Formula & Symmetry & System & Functional & Remark & ω_max(Γ) [cm-1] \\
\hline
RhVSb & F-43m, cubic & under 2.5 GPa & GGA-PBEsol & without LO-TO splitting & 233 \\
Ca2SrO3 & P-3m1, trigonal & - & SOGGA11 & without LO-TO splitting & 458 \\
InBiSb2S6 & Imm2, orthorhombic & - & GGA-PBEsol & without LO-TO splitting & 256 \\
InGaAsSb & P-4m2 & - & HSE & without LO-TO splitting & 243 \\
AlIn4Sb5 & I-4m2, tetragonal & - & r²SCAN & without LO-TO splitting & 306 \\
Al4AgCuIr2 & C222, orthorhombic & - & HSE & without LO-TO splitting & 484 \\
Heusler InPd2Gd & - & ε_biax = +1% in the (001) plane & HSE & without LO-TO splitting & 138 \\
IrLiS2 & P-3m1, trigonal & - & PET-OMAD-S (machine-learned potential) & without LO-TO splitting & 337 \\
BaSrCu2S2F2 & P4mm & +2.4% shear strain between [110] and [001] & GGA-PBEsol & without LO-TO splitting & 306 \\
SnRh2Ba & R-3m, rhombohedral & - & HSE & without LO-TO splitting & 206 \\
Cd3Au2 & P-3m1, trigonal & - & r²SCAN & without LO-TO splitting & 150 \\
inverse perovskite InTi3N & - & uniaxial strain ε = +4.5% along [001] & SG4 & without LO-TO splitting & 634 \\